Simulation summary

PW91 gives LaAuIn (P-62m) (remark: doubtful: it includes the strain energy of another functional's geometry) an E_form of -0.7 eV atom⁻¹.
DFT (LDA) predicts that Sc3NiC4 (Immm) has an E_form of -0.6 eV atom⁻¹.
PBE+U gives K3CrGe2O7 (C2/c) an E_form of -2.1 eV atom⁻¹.
MACE-MPA-0 (machine-learned potential) gives ZrGe2Si3N8 (Pm) an E_form of -0.7 eV atom⁻¹.
DFT-PBEsol predicts that PbAl2TiO6 (I-42m) has an E_form of -2.4 eV atom⁻¹.
SevenNet-l3i5+D3(BJ) (machine-learned potential) gives ScLuO3 (R-3c) an E_form of -3.5 eV atom⁻¹.
SCAN gives Pb3P2As4I4 (P3m1) (remark: doubtful: it includes the strain energy of another functional's geometry) an E_form of 0.2 eV atom⁻¹.
In experiments on MgZn2 (MgZn2 type (C14), P63/mmc), the formation enthalpy is -32.7 kJ/mol (298 K). DFT-PBE predicts that C15 MgZn2 (Fd-3m) (started as R32) has an E_form of -0.1 eV atom⁻¹.
DFT-r2SCAN predicts that IrCo3Si4 (R3) has an E_form of -0.5 eV atom⁻¹.
DFT (LDA) predicts that PdIrAl4 (P4/mmm) (remark: doubtful: it includes the strain energy of another functional's geometry) has an E_form of -0.6 eV atom⁻¹.
DFT-PBEsol predicts that ordered TlSn0.5Ge0.5Cl3 (Pm) has an E_form of -1.0 eV atom⁻¹.
DFT-r2SCAN predicts that kutnohorite CaMnC2O6 has an E_form of -2.1 eV atom⁻¹.
MACE-MPA-0 (machine-learned potential) predicts that ordered GeHf0.5Zr0.5O3 (P4/mmm) has an E_form of -2.2 eV atom⁻¹.
r²SCAN+rVV10 gives Zr6TiGeO16 (C2) (remark: doubtful: it includes the strain energy of another functional's geometry) an E_form of -3.6 eV atom⁻¹.
PBE+D3(BJ) gives HfSe2 (hafnium diselenide) (P6_3/mmc) an E_form of -1.2 eV atom⁻¹.
DFT (LDA) gives Sb3B5N8 (Pmm2) (remark: doubtful: it includes the strain energy of another functional's geometry) an E_form of -0.1 eV atom⁻¹.
PET-MAD-S 1.6 (machine-learned potential) predicts that SnC3Si (R3m) has an E_form of 0.7 eV atom⁻¹.
In the lab, SiC (β, cubic, F-43m) shows a formation enthalpy of -65.3 kJ/mol, or -0.338 eV/atom (298 K). DFT-r2SCAN predicts that 19H-silicon carbide (P3m1) has an E_form of -0.4 eV atom⁻¹.
DFT-PBEsol predicts that Nb4FeS8 (F-43m) has an E_form of -1.0 eV atom⁻¹.
LAK predicts that ordered Hf0.5Zr0.5O2 (R-3m) has an E_form of -3.8 eV atom⁻¹.
PBE+D3(BJ) gives B4NPAs2 (Pmm2) an E_form of 0.3 eV atom⁻¹.
r²SCAN+D3(BJ) gives PbCaO2 (P-6m2) an E_form of -2.0 eV atom⁻¹.
MACE-MPA-0 (machine-learned potential) predicts that BaCaO2 (P4/mmm) has an E_form of -2.7 eV atom⁻¹.
Experimentally, GeSe2 (phase not stated) has a formation enthalpy of -93.2 kJ/mol (single crystal, 298.15 K, mean of two discrepant calorimetric methods, uncertainty 12 kJ/mol, fluorine combustion). PET-OMAD-S (machine-learned potential) gives GeSe2 (P-3m1) (remark: doubtful: it includes the strain energy of another functional's geometry) an E_form of -0.2 eV atom⁻¹.